Simulation summary

Q: What does rev-vdW-DF2//r2SCAN+rVV10 give for (benzene)(1,3-cyclohexadiene)ruthenium adsorbed on TiN(111), with a full layer of O in the places of the next N, and H on one O in three (0.93 nm² cell) (remark: not checked against measurements)?
A: The adsorption energy of the intact molecule, negative when bound is -0.82 eV.

Task: estimate the HSE06-D3(BJ)//r2SCAN+rVV10 result for the reaction [C4H9S]* + Y(MeCp)3 → MeCp* + [C4H9S]Y(MeCp)2 (Y(MeCp)3 = tris(methylcyclopentadienyl)yttrium) at a full inhibitor layer of butanethiol (bound by BuSH + OH* → C4H9S* + H2O; 3.3 per nm²), less one molecule per cell, on a-HfO2 slab with 6.7 surface OH per nm² (1.19 nm² cell) (remark: not checked against measurements; one patch of a glass that a learned potential made; the separated products may be too high).
Answer: reaction energy from the separated reactants to the separated products 1.92 eV